{"compound": "Sn2Au2Ba3", "space_group": "C2/m", "method": "DFT (r2SCAN)", "absorption cross section per unit volume of a small sphere in water from 400 to 700 nm [μm²/μm³]": 21, "absorption cross section per unit volume of a small sphere in water from 700 to 1350 nm [μm²/μm³]": 8.3}
{"compound": "CaMgNiH4", "space_group": "P213", "method": "r²SCAN shifted to the HSE06 gap", "E_onset (direct absorption, α = 10/μm) [eV]": 3.15, "coefficient of direct absorption for 589 nm light [per μm]": 0.00, "theoretical maximum power conversion efficiency of a 0.5 μm thick solar cell from direct absorption [%]": 4.3}
{"compound": "NiPaBN", "space_group": "P4/nmm", "method": "DFT (r2SCAN)", "imaginary dielectric function ε2 (interband only) at 3 eV": 12, "imaginary dielectric function ε2 (interband only) at 5 eV": 5.9}
{"compound": "AuPtCl4", "space_group": "P-1", "method": "r²SCAN+rVV10", "magnitude of ms(Au) with SOC [μB]": 0.37}